{"formula": "Lu15AgTi7WO40", "sg": "P1", "xc": "r2SCANh", "formation energy from the elements [eV per atom]": -3.47}